First-principles data

Formula; Case; Functional; Remark; Result
MoOCl4(a) + AlH3(a) → AlH3Cl(a) + MoOCl3(a) on a Mo(110) surface; -; r2SCAN+rVV10//rev-vdW-DF2; "this method puts whole depositions too far uphill; a bond is so stretched that an adsorbate may be little more than its pieces"; reaction energy with each species adsorbed separately -0.61 eV
reaction Ru(tmm)(CO)2* → Ru(tmm)(CO)* + CO* on Ru(0001); tmm: trimethylenemethane; optB88-vdW//rev-vdW-DF2; this method puts whole depositions too far uphill; reaction energy with each species adsorbed separately -0.28 eV
step in which adsorbed Ti(NH2)I4 and adsorbed H react to give adsorbed Ti(NH2)I3 and adsorbed HI on N/Ti-terminated TiN(100); -; optB88-vdW//rev-vdW-DF2; this method puts whole depositions too far uphill; reaction energy with each species adsorbed separately 0.24 eV
surface reaction HCOOH(ads) + Cl(ads) → HCOO(ads) + HCl(ads) on Rh(111); -; rev-vdW-DF2; not checked against measurements; reaction energy with each species adsorbed separately 0.90 eV
Si(100)-(2×1), with one H on each dimer atom; "etch step F2(g) → F (on a further Si) + F (on a further Si), with the surface's Si-Si parted (the first reaction of F2 near the Si-Si dimer bond of (*O)2(*SiH)SiH; O inserted in two of its back bonds), 1.18 nm² cell"; HSE06-D3(BJ)//r2SCAN+rVV10; not checked against measurements; ΔE from the separated reactants to the product -6.75 eV
methylated amorphous SiO2 with 2.8 Si-CH3/nm² and 1.4 OH/nm² (model of SiOCH); reaction Mo(cht)(CO)3 → Mo(cht)(CO)2* + CO (Mo(cht)(CO)3 = tricarbonyl(cycloheptatriene)molybdenum), lateral cell area: 1.45 nm²; r2SCAN+rVV10; "not checked against measurements; one patch of a glass that a learned potential made; the slab may have a lower form"; "ΔE, separated reactants → adsorbed products 0.80 eV; ΔE_rxn (separated reactants → separated products) 0.99 eV; desorption energy E_des of the gas-phase product 0.19 eV"
CH3CHNHCH3* → CH3CNHCH3* + H* on Ir(111); -; r2SCAN+rVV10//rev-vdW-DF2; not checked against measurements; reaction energy with each species adsorbed separately -0.31 eV
β-phase Si3N4(0001) covered by 6.0 OH and 6.0 NH per nm²; "reaction AcOH → OAc* + H* (by O-H scission, opening one of the surface's Si-N bonds; AcOH = acetic acid), lateral cell area: 1.50 nm²"; ωB97M-V//r2SCAN+rVV10; "not checked against measurements; the slab has a lower form"; ΔE, separated reactants → adsorbed products 0.66 eV